DFT results

* CaZn2Sb2, (10-11)-oriented film, about 14 Å thick: PBE+D3(BJ) ionization potential 3.94 eV
* Hf3W3C5 (Cm): GGA-PBEsol lattice constant a 5.438 Å, b-axis lattice constant 9.409 Å, c lattice constant 5.463 Å, angle between the a and c axes of the conventional cell 109.5 degrees
* demicheleite-(Cl) (bismuth thiochloride), neutral S on the Cl site, 24-atom cell, from the pure elements: MACE-MPA-0+D3(BJ) (machine-learned potential) (remark: doubtful: it relaxed to a cell whose proportions differ from the given one's by over 8%) E_form 1.80 eV
* Cd3S2Se (P3m1, #156), (11-20)-oriented surface, 4.3 Å film: LDA ionization potential 6.15 eV
* Sn3SeTe2 (P-3m1, #164): LAK theoretical energy gap 0.00 eV
* 1T-hafnium(IV) sulfide, substitutional P impurity at the S site, 1 in 18: rev-vdW-DF2 substitution energy E_sub 2.74 eV
* ordered MoSSe0.5Te0.5 (P3m1, #156), neutral Se on the Te site, 24-atom cell: PBEsol0 theoretical largest eigenvalue gap in the neighborhood of the Fermi level 1.528 eV, theoretical HOMO-LUMO gap 1.528 eV
* IrWO5 (Amm2, #38), neutral vacancy on the W sublattice, 28-atom cell, from the pure elements: LDA (remark: doubtful: it includes the strain energy of another functional's geometry) E_form 10.00 eV
* CoNiSi4 (C2/m, #12), (001)-oriented surface, 6.4 Å film: WC electron work function 4.82 eV
* CuInW2O8 (C2/c, #15): r²SCAN mean In–neighbor distance (6 nearest neighbors) 2.166 Å
* BeGePAs (R3m, #160): GGA-PBEsol lattice constant a 3.752 Å, c lattice constant 18.17 Å
* CrGaO3 (R32, #155), neutral F at an interstitial site, 40-atom cell, from the pure elements: GGA-PBEsol E_form 0.32 eV